DFT results

bare ruthenium(0001), reaction [C2H5O]* + Ru(PhEt)(Et-chd) → [C2H5O]Ru(PhEt)* + Et-chd (Ru(PhEt)(Et-chd) = (1-ethyl-1,4-cyclohexadiene)(ethylbenzene)ruthenium) at a full inhibitor layer of ethanol (bound by EtOH → C2H5O* + ½ H2; 5.7 per nm²), less one molecule per cell,, 1.57 nm² slab cell, gas phase at 10 Pa by transition-state theory on rev-vdW-DF2//r2SCAN+rVV10 (remark: not checked against measurements; a spectator ligand has slipped on or left its metal; from a constrained structure, not a true saddle; the true top may be higher; with estimated vibrations) → log10 of net reaction events per site per second at 350 °C, disregarding competing reactions -23.4
bare Mo(110), reaction C5H14NSi* → CH2* + C4H12NSi* at a full inhibitor layer of (dimethylamino)trimethylsilane (bound by SiMe3(NMe2) → SiC5H14N* + ½ H2; 2.0 per nm²), 1.54 nm² cell by rev-vdW-DF2//r2SCAN+rVV10 (remark: r2SCAN+rVV10 missed its lab check on layers' densities and losses) → reaction barrier 0.26 eV